Simulation summary

1. rhombohedral Ti2TaAu2N2 in R-3m: DFT (r2SCAN) D_calc 12.52 g/cm³, atomisation energy per atom 5.80 eV/atom, DOS at the Fermi level 0.526 per eV per atom